Relaxed structures from a DFT study of As on Ga's site next to interstitial H in GaAs (F-43m)

They can include metastable forms, forms that only their symmetry keeps from distorting, and reference structures, such as a clean host or a free molecule. Many lattices were held, and may come from another functional. Learned potentials proposed many of the starting structures, and made any amorphous part.

A supercell with the defect (33 As, 31 Ga and 1 H atoms, charge +1), relaxed in r2SCAN:
65
Lattice="0 0 -11.3358 11.3362 0 0 0 -11.3362 0" pbc="T T T"
Ga 8.483 -8.481 -11.281
Ga 5.72 -5.72 -11.325
Ga 2.911 -2.911 -11.282
As 1.36 -9.893 -9.885
As 7.053 -9.907 -9.91
As 4.242 -7.1 -9.918
As 9.907 -7.052 -9.908
As 1.408 -4.247 -9.909
As 7.099 -4.242 -9.918
As 4.247 -1.408 -9.91
As 9.893 -1.36 -9.884
Ga 8.475 -11.273 -8.475
Ga 5.647 -8.494 -8.484
Ga 11.274 -8.475 -8.475
Ga 2.84 -5.664 -8.511
Ga 8.494 -5.645 -8.483
Ga 0.018 -2.82 -8.487
Ga 5.664 -2.84 -8.511
Ga 2.82 -0.018 -8.488
As 4.25 -9.931 -7.081
As 1.435 -7.112 -7.121
As 7.084 -7.083 -7.082
As 4.259 -4.259 -7.091
As 9.93 -4.249 -7.079
As 1.418 -1.418 -7.06
As 7.111 -1.434 -7.122
As 9.903 -9.902 -7.049
Ga 11.331 -11.331 -5.663
Ga 2.841 -8.497 -5.675
Ga 0.018 -5.727 -5.706
Ga 5.671 -5.671 -5.668
Ga 2.847 -2.848 -5.67
Ga 8.496 -2.84 -5.675
Ga 5.726 -0.019 -5.706
Ga 8.486 -8.486 -5.641
As 1.408 -9.901 -4.263
As 4.254 -7.087 -4.253
As 1.411 -4.315 -4.306
As 7.087 -4.254 -4.253
As 4.314 -1.412 -4.305
As 9.901 -1.408 -4.263
As 7.093 -9.922 -4.236
As 9.921 -7.093 -4.236
Ga 2.922 -11.263 -2.936
Ga 11.263 -2.923 -2.936
Ga 0.02 -8.499 -2.814
Ga 5.666 -8.499 -2.835
Ga 2.851 -5.665 -2.832
Ga 8.499 -5.666 -2.834
Ga 5.665 -2.851 -2.833
Ga 8.5 -0.02 -2.814
H 2.646 -2.646 -2.73
As 1.78 -1.78 -1.81
As 4.242 -9.899 -1.409
As 1.409 -7.06 -1.415
As 7.115 -7.115 -1.429
As 4.32 -4.32 -1.382
As 9.899 -4.242 -1.409
As 7.06 -1.409 -1.415
As 9.913 -9.912 -1.35
Ga 5.649 -11.327 0
Ga 2.807 -8.488 -0.018
Ga 11.327 -5.649 0
Ga 8.488 -2.806 -0.017
As 0.064 -0.064 -0.023

A supercell with the defect (33 As, 31 Ga and 1 H atoms, charge +1), relaxed in HSE06:
65
Lattice="0 0 -11.3358 11.3362 0 0 0 -11.3362 0" pbc="T T T"
Ga 8.484 -8.483 -11.281
Ga 5.717 -5.716 -11.328
Ga 2.913 -2.912 -11.28
As 1.354 -9.899 -9.891
As 7.053 -9.907 -9.91
As 4.24 -7.098 -9.919
As 9.907 -7.053 -9.909
As 1.408 -4.248 -9.91
As 7.098 -4.24 -9.918
As 4.248 -1.408 -9.909
As 9.899 -1.354 -9.891
Ga 8.476 -11.274 -8.475
Ga 5.647 -8.494 -8.485
Ga 11.274 -8.477 -8.475
Ga 2.839 -5.665 -8.508
Ga 8.493 -5.646 -8.484
Ga 0.018 -2.821 -8.49
Ga 5.665 -2.839 -8.508
Ga 2.82 -0.018 -8.49
As 4.246 -9.928 -7.083
As 1.433 -7.112 -7.12
As 7.083 -7.083 -7.082
As 4.257 -4.257 -7.089
As 9.928 -4.246 -7.082
As 1.418 -1.418 -7.063
As 7.112 -1.433 -7.12
As 9.903 -9.903 -7.049
Ga 11.333 -11.333 -5.665
Ga 2.839 -8.497 -5.672
Ga 0.015 -5.723 -5.707
Ga 5.67 -5.67 -5.667
Ga 2.845 -2.845 -5.667
Ga 8.497 -2.839 -5.672
Ga 5.723 -0.015 -5.707
Ga 8.487 -8.487 -5.641
As 1.407 -9.902 -4.263
As 4.253 -7.087 -4.252
As 1.41 -4.312 -4.304
As 7.087 -4.254 -4.253
As 4.312 -1.41 -4.305
As 9.902 -1.407 -4.262
As 7.093 -9.922 -4.236
As 9.922 -7.093 -4.236
Ga 2.924 -11.262 -2.934
Ga 11.262 -2.924 -2.934
Ga 0.02 -8.501 -2.814
Ga 5.667 -8.499 -2.834
Ga 2.849 -5.664 -2.833
Ga 8.499 -5.667 -2.834
Ga 5.665 -2.849 -2.833
Ga 8.501 -0.019 -2.813
H 2.655 -2.654 -2.732
As 1.785 -1.785 -1.813
As 4.244 -9.899 -1.407
As 1.41 -7.062 -1.415
As 7.115 -7.115 -1.428
As 4.316 -4.316 -1.386
As 9.899 -4.245 -1.407
As 7.062 -1.41 -1.415
As 9.918 -9.917 -1.345
Ga 5.653 -11.33 0
Ga 2.807 -8.491 -0.016
Ga 11.329 -5.653 0.001
Ga 8.491 -2.807 -0.016
As 0.061 -0.061 -0.022

A supercell with the defect (33 As, 31 Ga and 1 H atoms, charge +1), relaxed in PBEsol:
65
Lattice="0 0 -11.3358 11.3362 0 0 0 -11.3362 0" pbc="T T T"
Ga 8.491 -8.489 -11.284
Ga 5.72 -5.721 -11.326
Ga 2.906 -2.906 -11.283
As 1.363 -9.893 -9.883
As 7.053 -9.908 -9.913
As 4.242 -7.098 -9.916
As 9.908 -7.051 -9.912
As 1.407 -4.248 -9.91
As 7.097 -4.243 -9.915
As 4.248 -1.406 -9.91
As 9.891 -1.364 -9.882
Ga 8.477 -11.271 -8.474
Ga 5.649 -8.496 -8.484
Ga 11.271 -8.477 -8.475
Ga 2.842 -5.661 -8.509
Ga 8.496 -5.647 -8.483
Ga 0.014 -2.825 -8.488
Ga 5.66 -2.842 -8.51
Ga 2.825 -0.013 -8.488
As 4.252 -9.931 -7.076
As 1.436 -7.113 -7.125
As 7.083 -7.083 -7.083
As 4.252 -4.253 -7.084
As 9.93 -4.252 -7.075
As 1.419 -1.419 -7.067
As 7.111 -1.436 -7.126
As 9.9 -9.9 -7.045
Ga 11.334 -11.334 -5.67
Ga 2.842 -8.496 -5.674
Ga 0.023 -5.728 -5.704
Ga 5.669 -5.669 -5.67
Ga 2.841 -2.841 -5.662
Ga 8.495 -2.84 -5.675
Ga 5.727 -0.024 -5.704
Ga 8.483 -8.484 -5.637
As 1.406 -9.899 -4.269
As 4.253 -7.085 -4.253
As 1.41 -4.309 -4.298
As 7.085 -4.253 -4.253
As 4.308 -1.41 -4.297
As 9.899 -1.405 -4.268
As 7.09 -9.923 -4.234
As 9.922 -7.09 -4.235
Ga 2.922 -11.253 -2.933
Ga 11.253 -2.922 -2.934
Ga 0.019 -8.503 -2.814
Ga 5.665 -8.498 -2.834
Ga 2.852 -5.662 -2.831
Ga 8.498 -5.665 -2.834
Ga 5.663 -2.851 -2.831
H 2.65 -2.65 -2.767
Ga 8.505 -0.017 -2.813
As 1.771 -1.771 -1.811
As 4.243 -9.894 -1.403
As 1.409 -7.061 -1.418
As 7.118 -7.118 -1.43
As 4.317 -4.316 -1.381
As 9.894 -4.243 -1.404
As 7.062 -1.409 -1.418
As 9.927 -9.925 -1.348
Ga 5.652 -11.33 -0.002
Ga 2.805 -8.486 -0.013
Ga 11.33 -5.651 -0.002
Ga 8.486 -2.805 -0.012
As 0.089 -0.091 -0.027

A supercell with the defect (33 As, 31 Ga and 1 H atoms, charge +1), relaxed in RPBE:
65
Lattice="0 0 -11.3358 11.3362 0 0 0 -11.3362 0" pbc="T T T"
Ga 8.492 -8.491 -11.279
Ga 5.728 -5.728 -11.326
Ga 2.905 -2.905 -11.278
As 1.356 -9.901 -9.891
As 7.049 -9.908 -9.911
As 4.242 -7.099 -9.917
As 9.907 -7.048 -9.911
As 1.404 -4.248 -9.908
As 7.098 -4.241 -9.917
As 4.247 -1.403 -9.908
As 9.901 -1.357 -9.891
Ga 8.481 -11.267 -8.478
Ga 5.644 -8.495 -8.482
Ga 11.266 -8.48 -8.478
Ga 2.843 -5.659 -8.511
Ga 8.494 -5.643 -8.481
Ga 0.011 -2.822 -8.489
Ga 5.658 -2.842 -8.512
Ga 2.821 -0.01 -8.49
As 4.25 -9.931 -7.074
As 1.439 -7.118 -7.131
As 7.083 -7.084 -7.083
As 4.252 -4.252 -7.083
As 9.931 -4.25 -7.074
As 1.42 -1.42 -7.067
As 7.118 -1.439 -7.132
As 9.899 -9.9 -7.041
Ga 2.84 -8.496 -5.671
Ga 0.022 -5.734 -5.712
Ga 5.67 -5.669 -5.67
Ga 2.841 -2.84 -5.658
Ga 8.496 -2.839 -5.671
Ga -0.001 0.001 -5.67
Ga 5.734 -0.023 -5.712
Ga 8.481 -8.482 -5.633
As 1.401 -9.898 -4.266
As 4.253 -7.084 -4.252
As 1.405 -4.314 -4.302
As 7.084 -4.253 -4.252
As 4.313 -1.405 -4.301
As 9.898 -1.401 -4.266
As 7.089 -9.925 -4.233
As 9.924 -7.089 -4.234
Ga 2.922 -11.249 -2.934
Ga 11.249 -2.922 -2.934
Ga 0.015 -8.504 -2.811
Ga 5.662 -8.5 -2.834
Ga 2.852 -5.656 -2.831
Ga 8.501 -5.662 -2.834
Ga 5.657 -2.851 -2.831
H 2.649 -2.649 -2.756
Ga 8.505 -0.014 -2.81
As 1.772 -1.772 -1.811
As 4.242 -9.894 -1.399
As 1.41 -7.06 -1.42
As 7.124 -7.124 -1.434
As 4.319 -4.318 -1.374
As 9.894 -4.242 -1.399
As 7.061 -1.41 -1.419
As 9.93 -9.929 -1.342
Ga 5.652 -11.332 -0.003
Ga 2.8 -8.487 -0.011
Ga 11.332 -5.652 -0.003
Ga 8.487 -2.8 -0.01
As 0.099 -0.099 -0.044
